Computed values

Calculations on wurtzite GaN doped with 33.3% La on the cation sites ((0001) film at -3% biaxial strain, one quasi-random Ga32La16N48 cell) with DFT-LDA (remark: not checked against measurements) yield a static dielectric constant in the c-plane, strain-clamped of 17.56 and a static relative permittivity εr along c at constant strain of 19.68. Calculations on wurtzite AlN doped with O (6.25% of anion sites), charge-compensated by cation vacancies (2.08% of cation sites) ((0001) film at -3% biaxial strain, Al47N45O3 cell) with r²SCAN (remark: not checked against measurements) yield a static dielectric constant in the c-plane, strain-clamped of 7.20 and a static relative permittivity εr along c at constant strain of 8.65.